With PET-OMat-S (machine-learned potential), we obtain for VTaC2 (R-3m, no. 166) (remark: without LO-TO splitting) a highest zone-center phonon of 678 cm-1.
With PBE+U, we obtain for CuInSSe (Cc) a volume of 24 Å³/atom.
Calculations on Sn2TaSe6 (P-3m1, no. 164) ((0001) biaxial strain, ε = +1%) with optB88-vdW yield a density of states within about 0.2 eV of the Fermi level of 0.319 states/eV per atom, an energy relative to the unstrained cell of 2.153 meV/atom and a mean in-plane stress, positive in tension of 1.185 GPa.
Calculations on Eu5Si2Sb2 (Cmce, no. 64) with PBE+U yield a magnetic moment of 4.1 μB/atom.
With PET-OMAD-S (machine-learned potential), we obtain for VTiCN (P4/mmm) (+2% uniaxial strain along [001], other dimensions held) an energy relative to the unstrained cell of 6.561 meV/atom and a uniaxial stress, positive in tension of 11.02 GPa.
Calculations on KI (Fm-3m, no. 225) (P = 4.5 GPa) with DFT (LDA) yield a hole mass (harmonic mean over directions) of 0.663 m_e.
Calculations on ZnCd3F8 (Cmmm, no. 65) with DFT (PBEsol) yield a volume of 14 Å³/atom.
Calculations on Zn5Mg3O8 (P3m1, no. 156) ((11-20) biaxial strain, ε = +2%) with HSE06@PBE yield a computed band gap of 2.8 eV.
With DFT (r2SCAN), we obtain for ZnCdMgO3 (P3m1, no. 156) ((0001) biaxial strain, ε = -0.5%) a volume of 13 Å³/atom.
Calculations on Bi2Mn3Cr3 (P-6m2, no. 187) with MACE-MPA-0 (machine-learned potential) yield a bulk modulus of 60 GPa.
Calculations on Ti2CaBaO6 (Pm, no. 6) (P = 8 GPa) with DFT (PBEsol) yield a computed smallest direct gap of 2.112 eV.
With DFT (r2SCAN), we obtain for YSi (Pm-3m, no. 221) a density of states within about 0.2 eV of the Fermi level of 0.974 states/eV per atom and a mean Fermi velocity of 4.678 10⁵ m/s.